First-principles data

DFT (PBEsol) predicts that a neutral N_i center in orthorhombic IrPtGeSi [Pmc21, orthorhombic] (32-atom cell, from the pure elements) has an E_f of 2.54 eV.
DFT (PBE) gives rocksalt HfC(0 0 1) surface (16.1 Å film) a specific surface energy of 1.90 J m⁻². In the lab, HfC (phase not stated) shows a mean surface energy of 2.13 J/m² (1723 K, multiphase equilibrium).
HSE03 gives rhombohedral CdZnTeSe [R3m, rhombohedral] (remark: doubtful: it includes the strain energy of another functional's geometry) a mixing enthalpy with respect to R3m CdZnSe2 and R3m CdZnTe2 of -8.993 meV atom⁻¹.
rSCAN predicts that tetragonal Na2Re2AsP [P4mm, tetragonal] (under +3% of biaxial strain in the (001) plane) has a density of states within about 0.4 eV of the Fermi energy of 0.524 states/eV per atom.
PBE+D3 gives orthorhombic Al4As3Sb [Pmm2, orthorhombic] (remark: doubtful) a harmonic mean of the directional hole effective masses of 0.364 mₑ.
DFT (PBE) predicts that RuNi2AgAl4 [R-3m] has a density of states within about 0.4 eV of the Fermi energy of 0.314 states/eV per atom.
DFT (PBE) predicts that tetragonal RuCuAl2(1 1 0) surface [P4/mmm, tetragonal] (8.5 Å film) has a work function Φ of 4.73 eV.
DFT (PBEsol) gives beta-BeO(0 0 1) surface (12.1 Å film) a theoretical electronic band gap of 5.50 eV. Measurements on bulk BeO (P63mc) find a band gap of 10.6 eV.
r2SCAN meta-GGA gives zincblende AlP(1 1 0) surface (17.4 Å film) an ionization energy of 6.00 eV.
PBE+D3(BJ) gives a neutral V_As center (site 4 of 4) in monoclinic In3As2Sb [Pm, monoclinic] (24-atom cell, from the pure elements) (remark: doubtful: it includes the strain energy of another functional's geometry) an E_f of 2.29 eV.
PET-MAD-S 1.6 (machine-learned potential) predicts that a neutral Ge_C center (site 1 of 3) in orthorhombic Si6C5Ge [Pmm2, orthorhombic] (48-atom cell, from the pure elements) has an E_f of 3.87 eV.
rev-vdW-DF2 gives the (001) surface of monoclinic InGaO3 [C2/m] (5.9 Å film) an E_vac − E_CBM of 6.15 eV.